compound & case & theory & remark & quadrupole coupling C_Q of ¹⁷O [MHz] \\
\hline
low-density amorphous InGaZnO4 (4.75 g/cm³) & O atom (bonded to 1 Ga and 2 Zn; 3.37 Å from the defect) at an O vacancy (charge 0; the missing O was bonded to 1 In and 3 Zn; nearest metals Zn at 1.6 Å, In at 1.6 Å, Zn at 2.3 Å, Zn at 3.0 Å and Zn at 3.1 Å) & LAK on r2SCAN geometries & such values missed their lab check; a learned potential made the glass; includes a lasting rearrangement of the glass & 4.46 \\